First-principles data

At the WC level, CaLaLiSSe2 (space group Cmcm) shows an E_f of -1.91 eV per atom.

According to SevenNet-l3i5 (machine-learned potential), Cu₂RhAl₃ (space group P4/mmm, #123) has an E_f of -0.54 eV per atom.

At the r2SCAN level, AgPbSeF (space group P4/nmm, #129) shows an E_f of -1.18 eV per atom.

According to r2SCAN, In₂B₂PAs₃ (space group Cm, #8) has an E_f of 0.09 eV per atom.

According to AM05, B4NP2Sb (space group P3m1) (remark: doubtful: it includes the strain energy of another functional's geometry) has an E_f of 0.09 eV per atom.

At the r2SCAN level, TiWCSi (space group R3m, #160) shows an E_f of -0.35 eV per atom.

According to r2SCAN, FeCo₃ (space group P6̄m2, #187) has an E_f of 0.05 eV per atom.

According to r2SCAN, YNiIn (space group Pnma, #62) has an E_f of -0.55 eV per atom.

According to r²SCAN+rVV10, Ti₃SiC₄ (space group P6̄m2, #187) has an E_f of 0.13 eV per atom.

According to SevenNet-0 (machine-learned potential), CoSb₃Se₃S₅ (space group Cm, #8) (remark: doubtful: it includes the strain energy of another functional's geometry) has an E_f of -0.15 eV per atom.

According to PBEsol, AuPd₄In (space group Cmmm, #65) has an E_f of -0.31 eV per atom.

According to PBEsol, KAgHgS₂ (space group P1, #1) has an E_f of -0.48 eV per atom.

According to r2SCAN, B₂SbAs (space group Cm, #8) (ordered Cm structure with 50% unlike-atom pairs) has an E_f of 0.18 eV per atom.

At the PBEsol level, AuNiS₂ (space group P2/c, #13) shows an E_f of -0.25 eV per atom.

At the r2SCAN level, CoZrNi2Si4 (space group Pmm2) (remark: doubtful: it includes the strain energy of another functional's geometry) shows an E_f of -0.37 eV per atom.

According to r2SCAN, CuScS2 (space group I-42d) has an E_f of -1.35 eV per atom.